Simulation summary

Q: What does r²SCAN give for Fe3Ir [R-3m]?
A: The enthalpy of formation is -0.11 eV/atom.

Task: estimate the r2SCAN+rVV10 result for monoclinic C₂H₃Cl₃ [P2₁/c].
Answer: enthalpy of formation -0.33 eV/atom

Q: What does r²SCAN give for tetragonal AgPtBa₄ [P4/mmm]?
A: The enthalpy of formation is -0.40 eV/atom.

Q: What does r²SCAN give for monoclinic RhCuLiF₆ [C2/c]?
A: The enthalpy of formation is -2.12 eV/atom.

Q: What does r²SCAN give for rhombohedral BaCm(CO₃)₂F [R3̄m]?
A: The enthalpy of formation is -2.65 eV/atom.

Q: What does r2SCAN+rVV10 give for monoclinic PtMn₂Se₆ [C2/m]?
A: The enthalpy of formation is -0.58 eV/atom.

Task: estimate the r²SCAN result for LaPd2GeSb [P4/nmm].
Answer: enthalpy of formation -0.96 eV/atom

Task: estimate the r²SCAN result for orthorhombic Ru₄Nb₃Zr [Pmmm].
Answer: enthalpy of formation -0.33 eV/atom

Q: What does r2SCAN+rVV10 give for SrAl4Se7 [Pmn21]?
A: The enthalpy of formation is -1.22 eV/atom.

Task: estimate the r²SCAN result for tetragonal Ir₄Ru₄Fe [I4/mmm].
Answer: enthalpy of formation 0.00 eV/atom

Task: estimate the r2SCAN+rVV10 result for tetragonal Fr₂PoBr₂Cl₄ [I4/mmm].
Answer: enthalpy of formation -1.55 eV/atom

Q: What does r²SCAN give for CaPd3As [Imma]?
A: The enthalpy of formation is -0.66 eV/atom.

Task: estimate the r²SCAN result for Na4AcO4 [C2/m].
Answer: enthalpy of formation -1.87 eV/atom

Task: estimate the r²SCAN result for orthorhombic ordered VW₀.₂₅Mo₀.₇₅ [Pmmm].
Answer: enthalpy of formation -0.12 eV/atom

Q: What does r2SCAN+rVV10 give for monoclinic U₂AgTl₂Te₆ [C2/m]?
A: The enthalpy of formation is -0.60 eV/atom.

Task: estimate the r²SCAN result for cubic Ga₁₂RhLa₄ [Im3̄m].
Answer: enthalpy of formation -0.63 eV/atom

Q: What does r²SCAN give for tetragonal Al₈AgSc₂ [P4/mmm]?
A: The enthalpy of formation is -0.30 eV/atom.

Q: What does r²SCAN give for Ba3Zn2In2 [C2/m]?
A: The enthalpy of formation is -0.37 eV/atom.

Task: estimate the r²SCAN result for orthorhombic PdMo [Pmma].
Answer: enthalpy of formation 0.01 eV/atom

Task: estimate the r²SCAN result for orthorhombic La₄GeCBi [Cmcm].
Answer: enthalpy of formation -0.72 eV/atom

Q: What does r²SCAN give for rhombohedral Fe₉Hf₂La [R3̄m]?
A: The enthalpy of formation is -0.07 eV/atom.

Q: What does r²SCAN give for Sr4Bi2O9 [P21/c]?
A: The enthalpy of formation is -2.21 eV/atom.

Task: estimate the r²SCAN result for monoclinic PrPmO₄ [Cm].
Answer: enthalpy of formation -3.07 eV/atom

Task: estimate the r2SCAN+rVV10 result for monoclinic YRaBr₅ [C2/c].
Answer: enthalpy of formation -2.29 eV/atom